SevenNet-0 (machine-learned potential) gives Ag$_\text{Pd}$ (site 2 of 5) in MnPd$_{11}$ in Immm (1-in-33 replacement) (remark: not the ground state) a substitution energy of 0.2 eV.